Relaxed structures from a DFT study of these cases:
- As on Ga's site with added H near the interface of Al2O3 on As-terminated In0.5Ga0.5As(001)
- As on Ga's site near the interface of Al2O3 on As-terminated In0.5Ga0.5As(001)

They can include metastable forms and reference structures, such as a clean host or a free molecule. Learned potentials proposed many of the starting structures, and made any amorphous part.

A periodic cell (Al58As57Ga23H5In24O81, charge +1), relaxed in HSE06:
248
Lattice="11.849 0 0 0 11.7451 0 -0.5169 -0.4714 31.2563" pbc="T T T"
As 0.906 0.749 0.22
As 4.156 4.743 0.219
As 7.962 2.096 0.259
As 8.107 7.767 0.268
As 10.647 4.86 0.4
H 5.261 5.769 0.417
As 0.656 6.525 0.502
As 3.443 9.357 0.647
As 9.583 9.714 0.652
In 11.796 2.779 1.554
In 5.777 8.751 1.551
Ga 2.638 11.492 1.596
In 5.708 2.957 1.685
Ga 8.516 0.026 1.752
Ga 2.615 5.752 1.895
Ga 8.993 5.958 1.855
In 11.678 8.634 1.879
As 4.09 1.331 3.006
As 10.078 1.415 3.104
As 7.37 4.435 3.102
As 4.175 7.224 3.176
As 7.231 10.201 3.2
As 1.397 4.152 3.28
As 1.374 10.16 3.292
As 10.124 7.311 3.505
In 5.637 -0.054 4.629
Ga 8.674 2.857 4.566
Ga 2.825 2.763 4.656
In 5.698 5.742 4.673
Ga 2.786 8.671 4.663
In 11.571 11.645 4.655
In 11.701 5.671 4.764
Ga 8.632 8.78 4.751
As 1.386 1.345 6.102
As 7.296 1.392 6.068
As 4.146 4.241 6.148
As 10 4.264 6.147
As 7.256 7.259 6.14
As 4.1 10.193 6.13
As 1.422 7.221 6.155
As 10.016 10.216 6.187
Ga 2.734 -0.089 7.586
Ga 8.641 -0.057 7.587
In 5.735 2.805 7.62
In 11.634 2.804 7.582
Ga 2.768 5.741 7.58
Ga 8.641 5.787 7.578
In 5.685 8.731 7.612
In 11.635 8.694 7.593
As 1.375 4.296 9.041
As 4.103 7.22 9.05
As 1.36 10.217 9.044
As 4.122 1.348 9.09
As 10.017 1.37 9.067
As 7.283 4.327 9.073
As 10.004 7.244 9.06
As 7.283 10.214 9.061
Ga 2.742 8.739 10.444
In 11.611 -0.09 10.539
Ga 8.651 2.849 10.503
Ga 2.751 2.854 10.505
In 11.58 5.725 10.488
Ga 8.63 8.735 10.521
In 5.727 -0.095 10.584
In 5.662 5.763 10.55
As 1.287 7.328 11.838
As 1.369 1.42 11.979
As 7.287 1.449 12.047
As 10.029 4.233 12.002
As 7.25 7.248 11.989
As 4.161 10.092 11.98
As 9.983 10.226 12.003
As 4.063 4.307 12.059
Ga 2.743 -0.141 13.284
Ga 2.664 5.962 13.286
Ga 8.598 5.708 13.367
In 11.525 8.661 13.404
Ga 8.693 0.011 13.501
In -0.216 2.811 13.536
In 5.697 2.888 13.582
In 5.731 8.681 13.591
As 1.329 10.207 14.688
As 1.076 4.75 14.751
As 9.871 7.182 14.818
As 4.222 1.081 14.867
As 4.014 7.151 14.938
As 7.426 10.226 14.931
As 7.316 4.367 15.043
As 10.148 1.37 15.155
H 2.081 4.043 15.625
Ga 2.726 8.861 16.166
Ga 8.682 8.635 16.391
As 2.773 2.107 16.521
Ga 8.687 2.898 16.502
In 11.33 5.886 16.5
In -0.168 11.359 16.49
In 5.69 11.355 16.497
In 5.588 5.714 16.551
As 0.675 7.984 17.473
As 6.521 7.992 17.472
As 4.555 3.341 17.712
H 8.496 0.315 17.782
As 7.343 1.303 17.821
As 2.175 0.152 17.912
As 10.584 9.441 17.918
As 3.903 10.096 17.949
As 9.996 4.46 18.263
H 1.059 7.7 18.91
Al 3.052 3.927 19.427
O 1.453 4.64 19.737
O 9.665 -0.236 19.754
O 6.897 5.893 19.827
Al 6.931 7.86 19.843
O 0.083 1.915 19.891
Al -0.11 3.716 19.863
Al 8.647 5.721 19.975
Al 1.644 1 20.144
O 6.959 9.649 20.159
Al 7.518 1.739 20.256
O 4.614 0.335 20.368
O 8.802 7.489 20.393
Al 10.466 1.05 20.511
O 9.196 2.338 20.529
O 2.8 2.419 20.494
O 3.871 5.152 20.506
Al 8.392 10.663 20.508
O 6.123 2.781 20.721
Al 4.528 1.954 20.774
Al 5.731 10.85 20.759
Al 5.506 5.771 20.88
O 7.223 0.163 21.036
Al 2.176 5.829 21.024
O 5.474 7.535 21.072
O 1.172 -0.136 21.342
O 2.678 7.502 21.409
O 11.217 3.822 21.592
O 8.787 4.96 21.604
O 0.437 6.362 21.589
Al 9.868 8.232 21.662
O -0.276 8.862 21.856
O 9.171 9.863 21.877
Al 9.379 3.324 22.025
Al 4.175 8.32 22.027
O 4.785 10.034 22.069
O 10.564 0.761 22.285
O 6.267 5.135 22.401
Al 1.123 7.828 22.387
Al 0.662 10.372 22.404
O 4.402 2.687 22.483
Al 6.196 3.336 22.467
O 2.051 4.772 22.494
O 7.821 2.556 22.636
Al 0.241 4.97 22.634
Al 2.775 3.266 22.915
Al 7.953 5.891 22.924
O 9.297 7.164 22.99
O 1.965 9.377 23.034
Al 9.742 10.816 23.248
Al 11.457 1.863 23.347
O 1.284 2.468 23.359
Al 4.812 10.98 23.627
O 5.917 0.761 23.746
O 10.136 3.011 23.68
O 4.137 7.72 23.73
O 11.417 10.705 23.838
O 8.499 0.024 24.025
Al 7.505 1.485 24.015
O 1.274 7.279 24.084
O 3.574 0.523 24.158
O 7.112 7.047 24.24
O 6.135 3.16 24.31
O -0.361 5.161 24.319
O 8.341 4.851 24.388
O 6.154 10.03 24.41
Al 4.684 1.932 24.487
O 9.056 9.439 24.523
Al 8.823 7.713 24.626
Al 2.609 8.559 24.571
O 3.283 3.31 24.678
Al 5.422 7.186 24.804
Al 9.99 4.298 24.911
O 3.785 9.967 24.872
O 0.005 1.376 25.01
Al 7.736 10.462 24.992
Al 6.707 4.632 25.117
Al 1.533 2.368 25.267
O 5.143 5.483 25.287
Al 0.842 6.094 25.332
Al -0.116 -0.303 25.414
Al 3.046 -0.303 25.704
O 7.921 1.669 25.811
Al 3.642 4.63 25.867
O 1.378 10.737 25.945
O 2.493 5.891 25.959
O 9.605 6.976 25.951
Al 5.347 9.846 26.026
O 2.492 1.296 26.315
O 4.978 1.972 26.291
O 1.002 3.668 26.274
O 5.354 8.089 26.333
O 2.244 8.426 26.32
O 10.343 0.046 26.497
O 9.885 3.454 26.456
Al 9.544 1.669 26.62
O 7.138 10.255 26.623
Al 6.591 2.332 26.785
O 6.843 4.094 26.762
O 0.316 6.709 26.912
O 4.441 11.109 26.9
Al 10.605 7.55 27.25
O 11.164 9.252 27.267
Al 1.156 9.546 27.348
O 3.539 3.853 27.487
Al 2.163 6.977 27.491
Al 3.524 2.035 27.574
Al 1.131 3.657 28.01
Al 10.652 10.823 28.006
Al 5.227 7.614 28.069
Al 9.716 3.71 28.32
O 3.857 6.52 28.256
Al 7.719 10.016 28.285
O 9.401 1.936 28.384
O 6.93 2.017 28.444
Al 6.78 4.847 28.362
O 6.611 6.581 28.439
O 8.433 8.462 28.382
O 0.494 11.118 28.381
O 1.882 2.129 28.641
O -0.473 4.102 28.699
O 1.701 5.297 28.717
O 1.801 8.445 28.66
O 9.076 11.117 28.733
Al 4.778 11.218 28.668
O 8.486 4.915 28.764
O 10.359 6.756 28.835
O 4.724 9.154 28.797
O 4.486 1.335 28.924
Al 3.641 4.894 29.005
O 6.572 11.166 29.036
Al 8.461 6.862 29.111
Al 8.025 0.804 29.23
O 5.455 4.095 29.234
O 3.003 11.041 29.201
Al 1.571 0.453 29.365
Al -0.073 5.734 29.358
Al 3.077 9.278 29.595
Al 5.702 2.355 29.716
H 9.482 9.457 30.48

A periodic cell (Al58As57Ga23H5In24O81, net moment 1 μB), relaxed in HSE06:
248
Lattice="11.849 0 0 0 11.7451 0 -0.5169 -0.4714 31.2563" pbc="T T T"
As 0.937 0.748 0.22
As 7.957 2.088 0.23
As 4.163 4.724 0.194
As 8.128 7.754 0.263
As 10.667 4.846 0.382
H 5.265 5.756 0.38
As 0.674 6.513 0.473
As 3.474 9.354 0.638
As 9.609 9.702 0.636
In 5.806 8.74 1.545
In 11.821 2.774 1.551
Ga 2.67 11.487 1.591
Ga 8.537 0.019 1.732
In 5.731 2.956 1.668
Ga 9.021 5.945 1.847
Ga 2.637 5.737 1.877
In 11.708 8.621 1.865
As 4.129 1.32 3
As 10.103 1.403 3.093
As 7.398 4.424 3.096
As 4.204 7.207 3.163
As 7.264 10.192 3.194
As 1.429 4.14 3.277
As 1.406 10.147 3.285
As 10.158 7.298 3.495
In 5.675 -0.063 4.629
Ga 8.708 2.845 4.564
In 11.606 11.636 4.65
Ga 2.864 2.745 4.652
In 5.731 5.734 4.673
Ga 2.823 8.655 4.658
Ga 8.669 8.769 4.747
In 11.737 5.663 4.762
As 1.434 1.32 6.103
As 7.338 1.379 6.069
As 4.19 4.218 6.145
As 10.045 4.247 6.145
As 7.3 7.245 6.141
As 4.146 10.171 6.127
As 1.466 7.203 6.155
As 10.06 10.199 6.185
Ga 8.69 -0.07 7.589
In 5.784 2.792 7.633
In 11.696 2.798 7.582
Ga 2.809 5.712 7.582
Ga 8.689 5.772 7.584
In 5.738 8.721 7.625
In 11.681 8.678 7.6
Ga 2.779 11.617 7.598
As 4.154 7.187 9.038
As 4.169 1.321 9.087
As 10.087 1.352 9.053
As 1.42 4.285 9.062
As 7.345 4.31 9.083
As 10.059 7.224 9.068
As 1.414 10.169 9.069
As 7.348 10.2 9.072
In 11.669 -0.106 10.545
Ga 2.8 2.818 10.517
Ga 8.745 2.838 10.503
In 11.629 5.721 10.531
Ga 2.782 8.652 10.473
Ga 8.708 8.728 10.544
In 5.778 -0.113 10.593
In 5.715 5.752 10.557
As 1.355 7.246 11.935
As 4.21 10.032 11.947
As 1.402 1.406 11.993
As 7.395 1.423 12.011
As 10.089 4.222 12.044
As 4.134 4.269 12.043
As 7.31 7.242 11.99
As 10.088 10.194 12.035
Ga 2.796 -0.199 13.235
Ga 8.656 5.727 13.394
Ga 2.661 5.763 13.394
Ga 8.787 0.003 13.498
In 5.839 2.894 13.52
In -0.189 8.68 13.496
In -0.133 2.836 13.612
In 5.777 8.654 13.592
As 4.319 1.095 14.668
As 1.446 10.26 14.807
As 4.022 7.127 14.9
As 9.954 7.178 14.85
As 7.418 10.286 14.899
As 1.387 4.396 15.06
As 7.321 4.433 15.075
As 10.175 1.37 15.163
H 3.315 1.924 15.433
Ga 2.854 8.846 16.253
Ga 8.769 8.78 16.307
In 11.498 5.816 16.438
In 5.672 -0.234 16.453
Ga 8.732 2.958 16.487
In -0.057 -0.241 16.621
In 5.422 5.646 16.571
As 2.044 2.832 17.278
As 6.543 7.921 17.498
As 0.736 7.987 17.475
As 4.466 3.313 17.717
H 8.473 0.358 17.76
As 7.347 1.373 17.778
As 2.228 0.442 17.858
As 10.642 9.473 17.91
As 4.666 9.555 17.87
As 10.008 4.518 18.235
H 1.065 7.689 18.922
Al 2.926 3.932 19.446
O 9.604 -0.25 19.743
Al -0.12 3.729 19.835
O 1.391 4.737 19.846
O 6.877 5.895 19.822
Al 6.908 7.845 19.902
O 0.003 1.929 19.952
Al 8.633 5.713 19.97
Al 1.568 1.016 20.123
Al 7.472 1.746 20.218
O 6.933 9.622 20.177
O 4.54 0.374 20.314
O 8.771 7.488 20.395
Al 10.403 1.041 20.503
O 9.144 2.332 20.509
O 3.819 5.155 20.547
Al 8.331 10.666 20.517
Al 5.632 10.837 20.638
Al 4.495 2 20.721
O 2.712 2.486 20.71
O 6.105 2.813 20.686
Al 5.469 5.742 20.868
O 7.133 0.164 20.96
Al 2.147 5.852 21.089
O 5.451 7.511 21.086
O 1.12 -0.124 21.341
O 2.636 7.531 21.435
O 11.161 3.847 21.57
O 8.752 4.957 21.594
O 0.389 6.394 21.653
Al 9.835 8.243 21.667
O -0.319 8.885 21.872
O 9.125 9.87 21.879
Al 9.353 3.322 21.999
Al 4.15 8.32 22.02
O 4.735 10.042 22.017
O 10.491 0.734 22.281
Al 6.183 3.328 22.448
O 6.248 5.128 22.396
Al 1.074 7.849 22.426
Al 0.63 10.388 22.405
O 4.431 2.661 22.482
O 2.007 4.763 22.534
O 7.798 2.542 22.619
Al 0.201 4.96 22.628
Al 2.716 3.178 22.704
Al 7.928 5.886 22.914
O 9.258 7.167 22.984
O 1.915 9.394 23.062
Al 9.722 10.845 23.228
Al 11.419 1.836 23.327
O 1.24 2.428 23.299
Al 4.792 10.979 23.585
O 10.107 2.994 23.659
O 4.109 7.726 23.725
O 5.894 0.744 23.752
O 11.389 10.729 23.842
O 8.462 0.022 24.016
Al 7.472 1.488 24.009
O 3.541 0.513 24.114
O 1.243 7.292 24.12
O 6.135 3.148 24.302
O -0.397 5.154 24.317
O 7.084 7.025 24.25
Al 4.64 1.942 24.425
O 8.326 4.845 24.373
O 6.124 10.002 24.372
O 9.03 9.433 24.519
O 3.232 3.284 24.6
Al 8.796 7.71 24.624
Al 2.581 8.562 24.575
Al 5.387 7.174 24.792
Al 9.967 4.279 24.886
O 3.763 9.969 24.853
O -0.018 1.4 25.005
Al 7.7 10.449 24.958
Al 6.683 4.638 25.088
Al 1.54 2.393 25.19
O 5.108 5.466 25.255
Al 0.831 6.052 25.331
Al -0.125 -0.279 25.409
Al 3.023 -0.295 25.668
O 7.904 1.669 25.801
Al 3.597 4.599 25.796
O 2.494 5.902 25.948
O 1.359 10.742 25.943
O 9.581 6.982 25.954
Al 5.313 9.842 25.992
O 1.008 3.698 26.219
O 2.463 1.304 26.272
O 4.945 1.978 26.251
O 5.328 8.084 26.318
O 2.241 8.44 26.331
O 9.87 3.448 26.438
O 10.331 0.048 26.49
Al 9.525 1.666 26.602
O 7.102 10.251 26.594
Al 6.559 2.341 26.745
O 6.826 4.103 26.737
O 0.31 6.691 26.915
O 4.417 11.113 26.873
Al 10.603 7.544 27.233
O 11.153 9.245 27.266
Al 1.144 9.553 27.348
O 3.513 3.849 27.444
Al 3.506 2.031 27.524
Al 2.161 6.983 27.474
Al 1.124 3.657 27.961
Al 10.63 10.818 27.99
Al 5.214 7.615 28.053
Al 9.701 3.71 28.294
Al 6.766 4.845 28.337
O 3.843 6.526 28.256
Al 7.687 10.021 28.256
O 9.379 1.938 28.368
O 6.902 2.021 28.408
O 6.596 6.578 28.428
O 8.394 8.47 28.384
O 0.469 11.118 28.38
O 1.857 2.125 28.602
Al 4.755 11.219 28.636
O 11.366 4.104 28.656
O 8.471 4.912 28.749
O 1.698 5.28 28.699
O 1.783 8.442 28.663
O 9.049 11.117 28.708
O 10.343 6.758 28.822
O 4.713 9.157 28.779
O 4.457 1.336 28.891
Al 3.624 4.885 28.964
O 6.548 11.177 29.009
Al 8.444 6.862 29.09
Al 8 0.809 29.194
O 5.433 4.093 29.201
O 2.984 11.035 29.179
Al 1.559 0.456 29.341
Al -0.076 5.733 29.318
Al 3.07 9.274 29.582
Al 5.677 2.352 29.681
H 9.507 9.431 30.461

A periodic cell (Al58As57Ga23H5In24O81, charge -1), relaxed in HSE06:
248
Lattice="11.849 0 0 0 11.7451 0 -0.5169 -0.4714 31.2563" pbc="T T T"
As 0.938 0.766 0.22
As 7.949 2.106 0.21
As 4.166 4.741 0.188
As 8.126 7.766 0.259
As 10.67 4.869 0.379
H 5.265 5.776 0.364
As 0.678 6.534 0.462
As 3.474 9.374 0.637
As 9.605 9.718 0.628
In -0.026 2.796 1.549
In 5.805 8.755 1.546
Ga 2.672 11.508 1.591
Ga 8.535 0.04 1.722
In 5.735 2.977 1.662
Ga 9.023 5.965 1.847
Ga 2.639 5.759 1.869
In 11.711 8.643 1.856
As 4.133 1.343 2.997
As 10.102 1.422 3.086
As 7.4 4.445 3.095
As 4.205 7.224 3.163
As 7.266 10.213 3.187
As 1.432 4.165 3.272
As 1.406 10.168 3.282
As 10.164 7.321 3.49
In 5.68 -0.04 4.63
Ga 8.711 2.866 4.566
Ga 2.867 2.772 4.652
In 5.733 5.754 4.677
Ga 2.824 8.677 4.661
Ga 8.674 8.791 4.746
In 11.607 11.66 4.652
In 11.739 5.686 4.765
As 1.433 1.354 6.098
As 7.341 1.402 6.069
As 4.192 4.239 6.149
As 10.046 4.27 6.144
As 7.301 7.27 6.138
As 4.149 10.195 6.124
As 1.467 7.227 6.157
As 10.061 10.222 6.184
Ga 2.784 -0.09 7.593
Ga 8.694 -0.046 7.598
In 5.79 2.815 7.643
In 11.696 2.825 7.596
Ga 2.808 5.737 7.592
Ga 8.689 5.796 7.589
In 5.741 8.746 7.629
In 11.684 8.705 7.61
As 4.157 7.216 9.038
As 4.178 1.342 9.093
As 10.086 1.377 9.062
As 1.422 4.31 9.071
As 7.348 4.335 9.089
As 10.058 7.247 9.068
As 1.413 10.22 9.054
As 7.348 10.225 9.077
Ga 2.811 2.843 10.533
Ga 8.746 2.863 10.526
In 11.624 5.747 10.547
Ga 2.788 8.71 10.455
In -0.172 -0.07 10.565
In 5.788 -0.087 10.616
In 5.707 5.769 10.569
Ga 8.708 8.751 10.556
As 1.341 7.335 11.889
As 1.408 1.438 12.007
As 7.388 1.457 12.04
As 7.308 7.259 11.99
As 4.217 10.055 11.959
As 10.082 10.229 12.039
As 10.104 4.232 12.062
As 4.108 4.32 12.054
Ga 2.804 -0.17 13.252
Ga 8.655 5.739 13.397
Ga 2.569 5.837 13.371
Ga 8.806 0.042 13.529
In 5.793 2.919 13.544
In -0.201 8.712 13.506
In 5.777 8.657 13.614
In -0.055 2.925 13.669
As 4.291 1.12 14.715
As 9.953 7.186 14.85
As 1.452 10.276 14.815
As 4.022 7.116 14.898
As 7.436 10.287 14.9
As 1.526 4.443 15.068
As 7.323 4.428 15.082
As 10.236 1.396 15.175
H 3.256 1.88 15.552
Ga 2.852 8.839 16.254
Ga 8.76 8.763 16.319
In 5.682 -0.241 16.44
In 11.553 5.793 16.362
Ga 8.76 2.958 16.49
In 5.401 5.59 16.59
In -0.022 -0.249 16.674
As 2.139 2.555 17.345
As 6.525 7.902 17.49
As 0.729 7.975 17.457
H 8.518 0.33 17.725
As 7.385 1.339 17.758
As 4.546 3.192 17.839
As 10.634 9.451 17.911
As 4.653 9.566 17.87
As 2.234 0.196 18.071
As 10.029 4.523 18.206
H 1.073 7.669 18.9
Al 2.857 3.854 19.404
O 9.603 -0.291 19.748
Al -0.128 3.686 19.815
O 1.366 4.72 19.828
O 6.876 5.878 19.815
Al 8.634 5.694 19.949
Al 6.898 7.825 19.891
O -0.01 1.886 19.979
Al 1.56 0.986 20.216
Al 7.483 1.716 20.193
O 6.92 9.602 20.181
O 4.572 0.408 20.325
O 8.766 7.469 20.394
Al 10.39 1.002 20.511
O 9.148 2.3 20.511
O 3.802 5.131 20.512
Al 8.323 10.634 20.518
Al 4.52 2.065 20.617
Al 5.626 10.839 20.626
O 6.166 2.819 20.683
O 2.685 2.466 20.767
Al 5.455 5.712 20.847
O 7.144 0.145 20.961
Al 2.151 5.83 21.059
O 5.441 7.485 21.079
O 2.63 7.515 21.427
O 1.092 -0.074 21.501
O 11.16 3.823 21.557
O 8.76 4.933 21.574
O 0.384 6.371 21.648
Al 9.826 8.222 21.667
O -0.327 8.862 21.885
O 9.111 9.845 21.889
Al 9.359 3.3 21.992
Al 4.146 8.305 22.005
O 4.72 10.034 22.004
O 10.455 0.692 22.295
Al 6.199 3.312 22.44
O 6.255 5.117 22.388
Al 1.072 7.818 22.421
O 4.456 2.676 22.453
O 2.022 4.754 22.514
Al 0.606 10.357 22.454
O 7.814 2.532 22.642
Al 2.723 3.155 22.637
Al 0.217 4.925 22.611
Al 7.934 5.854 22.889
O 9.233 7.15 22.984
O 1.906 9.366 23.068
Al 9.705 10.839 23.224
Al 11.437 1.801 23.295
O 1.233 2.455 23.285
O 10.128 2.961 23.647
Al 4.78 10.978 23.568
O 4.103 7.721 23.719
O 5.891 0.737 23.759
O 11.354 10.681 23.875
O 8.448 -0.003 24.033
Al 7.473 1.472 24.011
O 3.535 0.516 24.102
O 1.243 7.268 24.121
O 6.138 3.151 24.306
O 8.346 4.822 24.35
O -0.394 5.136 24.301
O 7.07 6.96 24.287
Al 4.638 1.951 24.401
O 6.103 9.985 24.361
O 8.997 9.396 24.532
O 3.231 3.274 24.586
Al 8.777 7.675 24.63
Al 2.576 8.545 24.57
Al 5.368 7.16 24.793
O 3.747 9.968 24.846
Al 9.978 4.248 24.861
O 0.008 1.373 24.973
Al 7.678 10.422 24.953
Al 6.687 4.668 25.058
Al 1.547 2.395 25.159
O 5.088 5.457 25.25
Al 0.83 6.023 25.324
Al -0.131 -0.289 25.411
Al 3.013 -0.291 25.655
O 7.903 1.669 25.798
Al 3.589 4.585 25.779
O 2.494 5.893 25.95
O 9.571 6.965 25.964
Al 5.288 9.838 25.98
O 1.355 10.74 25.95
O 4.936 1.984 26.24
O 1.006 3.698 26.199
O 2.454 1.306 26.262
O 5.307 8.08 26.314
O 2.235 8.434 26.328
O 9.876 3.439 26.427
O 10.336 0.059 26.496
Al 9.516 1.665 26.601
O 7.074 10.245 26.59
Al 6.553 2.365 26.712
O 6.832 4.126 26.714
O 0.308 6.679 26.909
O 4.402 11.114 26.866
Al 10.607 7.537 27.222
O 11.148 9.242 27.261
Al 1.141 9.549 27.344
O 3.499 3.846 27.438
Al 3.503 2.029 27.506
Al 2.158 6.978 27.465
Al 1.123 3.656 27.943
Al 5.208 7.618 28.048
Al 10.622 10.815 27.987
Al 7.671 10.029 28.248
Al 9.698 3.717 28.275
Al 6.765 4.853 28.317
O 3.838 6.529 28.256
O 9.37 1.947 28.366
O 6.892 2.033 28.38
O 6.593 6.585 28.423
O 8.382 8.482 28.39
O 0.459 11.111 28.388
O 1.846 2.124 28.592
O 11.363 4.109 28.642
Al 4.746 11.227 28.625
O 8.469 4.918 28.738
O 1.696 5.279 28.692
O 1.78 8.441 28.661
O 9.036 11.126 28.693
O 10.34 6.765 28.817
O 4.708 9.16 28.776
O 4.448 1.342 28.882
Al 3.62 4.885 28.952
O 6.537 11.189 29.002
Al 8.441 6.87 29.082
Al 7.989 0.823 29.174
O 5.43 4.101 29.182
O 2.977 11.04 29.174
Al 1.552 0.46 29.333
Al -0.079 5.736 29.306
Al 3.065 9.278 29.577
Al 5.674 2.361 29.656
H 9.491 9.45 30.45
